Calculated properties

Crystal & Symmetry & Functional & Result \\
\hline
tetragonal BiYb$_{2}$K$_{2}$Sb & No. 99 & r²SCAN+rVV10 & Bi-site V$_{zz}$ 11.8 ×10²¹ V/m²; (V$_{xx}$ − V$_{yy}$)/V$_{zz}$ at the Bi site 0.00; absolute value of the nuclear quadrupole coupling constant of bismuth 120 MHz; highest-frequency Bi NQR line 20.0 MHz; Sb-site V$_{zz}$ 4.37 ×10²¹ V/m²; (V$_{xx}$ − V$_{yy}$)/V$_{zz}$ at the Sb site 0.00 \\
orthorhombic Ga$_{2}$Pt$_{3}$Ni$_{3}$ & No. 47 & r²SCAN & Ga-site V$_{zz}$ 1.30 ×10²¹ V/m²; (V$_{xx}$ − V$_{yy}$)/V$_{zz}$ at the Ga site 0.14; absolute value of the nuclear quadrupole coupling constant of gallium 5.36 MHz; highest-frequency Ga NQR line 2.69 MHz \\
tetragonal Ir$_{2}$TaHfCa & No. 119 & r²SCAN & real part of the dielectric function at 633 nm 1.9; imaginary part of the dielectric function at 633 nm 14 \\
orthorhombic BiSeCl (bismuth selenide chloride) & No. 62 & r²SCAN+rVV10 & occupied Cl 3p band center relative to the valence band maximum -2.17 eV \\